NaCl-type LiH(001) surface, 16.1 Å film by rSCAN -> EA 1.57 eV